DFT results

- BaCaAu [P21/c]: DFT (r2SCAN) magnitude of the Ca quadrupole coupling constant 2.62 MHz, frequency of the uppermost Ca NQR line 0.559 MHz
- MoInZnO4 [Imma]: r2SCAN+U magnitude of the In quadrupole coupling constant 49.1 MHz, frequency of the uppermost In NQR line 8.08 MHz, main component Vzz of the EFG tensor at Mo 1.77 ×10²¹ V/m², EFG asymmetry (Mo) 0.14, magnitude of the Mo quadrupole coupling constant 0.942 MHz, frequency of the uppermost Mo NQR line 0.281 MHz
- Sn3Rh4MgBa2 [P-4m2]: DFT (r2SCAN) magnitude of the Mg quadrupole coupling constant 3.62 MHz, frequency of the uppermost Mg NQR line 1.09 MHz
- BiEu2Ba2SbO [I4mm]: r2SCAN+rVV10 magnitude of the Bi quadrupole coupling constant 4.87 MHz, frequency of the uppermost Bi NQR line 0.811 MHz, main component Vzz of the EFG tensor at Sb -0.45 ×10²¹ V/m², EFG asymmetry (Sb) 0.00, magnitude of the Sb quadrupole coupling constant 5.89 MHz, frequency of the uppermost Sb NQR line 1.77 MHz
- PuURb2O6 [Fm-3m]: r2SCAN+U magnitude of the O quadrupole coupling constant 1.61 MHz, frequency of the uppermost O NQR line 0.482 MHz
- La2NiRuB2N2 [P-4m2]: DFT (r2SCAN) magnitude of the Ni quadrupole coupling constant 26.7 MHz, frequency of the uppermost Ni NQR line 13.4 MHz, main component Vzz of the EFG tensor at Ru 14.4 ×10²¹ V/m², EFG asymmetry (Ru) 0.00, magnitude of the Ru quadrupole coupling constant 160 MHz, frequency of the uppermost Ru NQR line 48.1 MHz
- NiRb2As2 [Cmcm]: r2SCAN+rVV10 magnitude of the As quadrupole coupling constant 140 MHz, frequency of the uppermost As NQR line 70.1 MHz
- SrNi2Ga5 [Immm]: DFT (r2SCAN) magnitude of the Ni quadrupole coupling constant 2.07 MHz, frequency of the uppermost Ni NQR line 1.04 MHz